DFT results

Cl-doped Σ5 (310)[001] symmetric tilt grain boundary of bcc Mo, replacing Mo at the most open boundary site, coverage of one solute atom per 0.78 nm²
functional: DFT (r2SCAN)
remark: this method missed its lab check
segregation energy from a substitutional site in bulk Mo (negative if bound): -1.61 eV